{"compound": "LiCuO2 (lithium copper oxide)", "space_group": "I4_1/amd", "method": "r2SCAN+U", "formation energy [eV per atom]": -1.23}
{"compound": "rocksalt americium monotelluride", "method": "r2SCAN+rVV10", "formation energy [eV per atom]": -1.71}
{"compound": "Hf3GeO8", "space_group": "P-43m", "method": "DFT-r2SCAN", "formation energy [eV per atom]": -3.30}
{"compound": "Gd12YCu3O24 (gadolinium yttrium copper oxide)", "space_group": "P-1", "method": "DFT-HSE06", "formation energy [eV per atom]": -2.92}
{"compound": "Al7Ga8Cu15BiAgTe32", "space_group": "P1", "method": "HSEsol", "formation energy [eV per atom]": -0.41}
{"compound": "CrCl2", "space_group": "C2/m", "method": "r2SCAN+U+rVV10", "formation energy [eV per atom]": -1.35, "experiment": "CrCl2 (Pnnm): formation enthalpy = -94.56 kcal/mol (298 K)"}
{"compound": "Mg9(CN2)7(OH)2F2", "space_group": "P-3m1", "method": "r2SCAN+rVV10", "formation energy [eV per atom]": -1.18}
{"compound": "SnBe2SiAs4", "space_group": "Pc", "method": "r2SCAN+rVV10", "formation energy [eV per atom]": -0.25}
{"compound": "BaHgTe2 (barium mercury telluride)", "space_group": "Pca2_1", "method": "r2SCAN+rVV10", "formation energy [eV per atom]": -1.11}
{"compound": "Ca5Pd7O12 (calcium palladium oxide)", "space_group": "Pmma", "method": "r2SCANh", "formation energy [eV per atom]": -1.72}
{"compound": "HfTa5N10 (hafnium tantalum nitride)", "space_group": "Amm2", "method": "DFT-r2SCAN", "formation energy [eV per atom]": -1.25}
{"compound": "Cs16Li16Co7O32B", "space_group": "P1", "method": "r2SCAN+U", "formation energy [eV per atom]": -1.66}
{"compound": "YPt8 intermetallic", "space_group": "I4/mmm", "method": "DFT-r2SCAN", "formation energy [eV per atom]": -0.44}
{"compound": "U2Mo2C3 (uranium molybdenum carbide)", "space_group": "C2/m", "method": "DFT-r2SCAN", "formation energy [eV per atom]": -0.29}
{"compound": "lanthanum(III) molybdate", "space_group": "C2/c", "method": "DFT-r2SCAN", "formation energy [eV per atom]": -2.74, "experiment": "formation enthalpy = -4324 kJ/mol (monoclinic)"}
{"compound": "orthorhombic lead zirconium oxide", "method": "DFT-r2SCAN", "formation energy [eV per atom]": -2.71}